Ga2Cd3GeO8 in Cm, point defect V_Cd× (site 2 of 3), periodic cell with 28 atoms; r2SCAN; total magnetic moment per cell: 2 μ_B; largest atomic spin magnetic moment: 0.662 μ_B
Ni2GeO4 in Fd-3m, Au substituting for Ge, 1 in 4; MS-PBEl (remark: doubtful); total magnetic moment per cell: 13 μ_B; largest atomic spin magnetic moment: 1.558 μ_B
InGaAl3N5 in Cm, C substituting for N (next to 2 Al, 1 Ga and 1 In), 1 in 15; LDA; total magnetic moment per cell: 1 μ_B; largest atomic spin magnetic moment: 0.458 μ_B
V3Ta3O13 in Cm, point defect S_O (site 12 of 13), site fraction 1/26; r2SCAN; total magnetic moment per cell: 8 μ_B; largest atomic spin magnetic moment: 1.412 μ_B
MnFrBr3 in P63/mmc, point defect Cl_Br, site fraction 1/18; r2SCAN (remark: not the ground state); total magnetic moment per cell: 30 μ_B; largest atomic spin magnetic moment: 4.601 μ_B
Hg3SSeTe in Imm2, point defect As_S, site fraction 1/5; optB88-vdW (remark: doubtful); total magnetic moment per cell: 0.464 μ_B; largest atomic spin magnetic moment: 0.059 μ_B
α-cristobalite silicon(IV) oxide in P41212, point defect Ir_Si, site fraction 1/8; r2SCAN; total magnetic moment per cell: 3 μ_B; largest atomic spin magnetic moment: 1.453 μ_B
HfZrS4 in C2/c, neutral Zr vacancy, 36-atom cell; rVV10 (remark: doubtful: the moment doesn't fit the electron count, so bands are partly filled on this k-mesh); total magnetic moment per cell: 0.706 μ_B; largest atomic spin magnetic moment: 0.218 μ_B
strontium dialuminate in C2/c, point defect Ni_Al (site 1 of 2), site fraction 1/8; r2SCAN+rVV10; total magnetic moment per cell: 3 μ_B; largest atomic spin magnetic moment: 1.968 μ_B
β-InSe in P63/mmc, B substituting for Se, 1 in 16; BEEF-vdW; total magnetic moment per cell: 0.997 μ_B; largest atomic spin magnetic moment: 0.203 μ_B
ZnMg2O3 in P-3m1, point defect Ag_Zn, site fraction 1/4; r2SCAN; total magnetic moment per cell: 0.999 μ_B; largest atomic spin magnetic moment: 0.458 μ_B
HfTi4NbN6 in P3m1, Mn substituting for Ti (site 1 of 4), 1 in 16; r2SCAN; total magnetic moment per cell: 4.314 μ_B; largest atomic spin magnetic moment: 3.969 μ_B
Föppl-structure dilithium peroxide, point defect Hf_Li (site 2 of 2), site fraction 1/16; rSCAN; total magnetic moment per cell: 3 μ_B; largest atomic spin magnetic moment: 0.414 μ_B
RuLaBa2O6 in P-1, point defect Ra_La, site fraction 1/4; N12 (remark: not the ground state); total magnetic moment per cell: 11 μ_B
Sn6SiO8 in F-43m, point defect Bi_Si, site fraction 1/4; LDA (remark: doubtful); total magnetic moment per cell: 0.004 μ_B; largest atomic spin magnetic moment: 0.000 μ_B
potassium tetrafluoropalladate(II) in P4/mmm, point defect O_F, site fraction 1/16; r2SCAN; total magnetic moment per cell: 1 μ_B; largest atomic spin magnetic moment: 0.559 μ_B
orthorhombic copper germanium selenide, point defect Co_Cu, doped with 25% cobalt; HSE06; total magnetic moment per cell: 2.521 μ_B; largest atomic spin magnetic moment: 2.390 μ_B
MgLiCsS2 in C2/m, point defect V_Cs×, periodic cell with 30 atoms; LDA (remark: doubtful: the moment doesn't fit the electron count, so bands are partly filled on this k-mesh); total magnetic moment per cell: 0.633 μ_B; largest atomic spin magnetic moment: 0.051 μ_B
GdTaO4 in P2/c, Cd substituting for Gd, 1 in 4; PBEsol; total magnetic moment per cell: 20 μ_B; largest atomic spin magnetic moment: 6.780 μ_B
CrNa3H6 in R-3, point defect Mn_Cr, site fraction 1/7; PBEsol; total magnetic moment per cell: 20 μ_B; largest atomic spin magnetic moment: 2.184 μ_B
beta-nickelous oxalate, point defect V_C×, periodic cell with 28 atoms; r2SCAN (remark: not the ground state); total magnetic moment per cell: 8 μ_B; largest atomic spin magnetic moment: 1.708 μ_B
ordered Cd0.375Zn0.625Se in Pmm2, point defect V_Zn× (site 5 of 5), periodic cell with 32 atoms; r2SCAN (remark: doubtful: the moment doesn't fit the electron count, so bands are partly filled on this k-mesh); total magnetic moment per cell: 1.037 μ_B; largest atomic spin magnetic moment: 0.215 μ_B
Mg2MnSe3 in Cm, neutral Mg vacancy, 30-atom cell; PBEsol (remark: not the ground state; doubtful: it relaxed to a cell whose proportions differ from the given one's by over 8%); total magnetic moment per cell: 23 μ_B; largest atomic spin magnetic moment: 3.979 μ_B
UO3 in P212121, P substituting for O (site 1 of 3), 1 in 24; GAM; total magnetic moment per cell: 0.999 μ_B; largest atomic spin magnetic moment: 0.351 μ_B
B3 beryllium selenide, point defect I_Se, doped with 6.25% iodine; DD-RSH-CAM (remark: doubtful); total magnetic moment per cell: 0.250 μ_B; largest atomic spin magnetic moment: 0.010 μ_B
TiNaCsO3 in Cmcm, point defect P_O (6-fold site), site fraction 1/18; r2SCAN; total magnetic moment per cell: 1 μ_B; largest atomic spin magnetic moment: 0.477 μ_B
Rh3Mn2Mg in P4/mmm, point defect Rh_Mn×, periodic cell with 24 atoms; PBEsol (remark: doubtful); total magnetic moment per cell: 27.54 μ_B
cupric sulfate, point defect N_O (1-fold site) in a sheet, site fraction 1/16; PBEsol (remark: not the ground state); total magnetic moment per cell: 3 μ_B; largest atomic spin magnetic moment: 0.539 μ_B
AuRbS2O8 in P-1, point defect H_i×, periodic cell with 36 atoms; EV93; total magnetic moment per cell: 0.997 μ_B; largest atomic spin magnetic moment: 0.527 μ_B
barium iron tantalate in Fm-3m, point defect Fe_Ta×, periodic cell with 40 atoms; LDA (remark: not the ground state; doubtful: the moment doesn't fit the electron count, so bands are partly filled on this k-mesh); total magnetic moment per cell: 22.15 μ_B; largest atomic spin magnetic moment: 3.901 μ_B
Mg3CdSe4 in P-43m, Sb substituting for Se, 1 in 16; r2SCAN; total magnetic moment per cell: 1 μ_B; largest atomic spin magnetic moment: 0.316 μ_B
corundum-type diindium trioxide in R-3c, point defect Cu_In, site fraction 1/12; TASK; total magnetic moment per cell: 2 μ_B; largest atomic spin magnetic moment: 0.927 μ_B